Calculated properties

ferropseudobrookite (ferrous dititanate), neutral O monovacancy (VO) (next to 2 Fe and 2 Ti), 48-atom cell, from the pure elements / HSE06 (remark: doubtful: it includes the strain energy of another functional's geometry) / ΔEf 5.92 eV
TiNiSi4 (C2/m), neutral B interstitial (B_{i}), 36-atom cell, from the pure elements / r²SCAN / ΔEf 0.54 eV
SnPt3Se8 (C2/m), neutral Se monovacancy (VSe) (site 3 of 4), 24-atom cell, from the pure elements / r²SCAN+rVV10 / ΔEf 2.27 eV
BaPt4Pd8 (C2/m), neutral Pd-on-Pt antisite (PdPt), 26-atom cell, from the pure elements / GGA-PBEsol / ΔEf 0.22 eV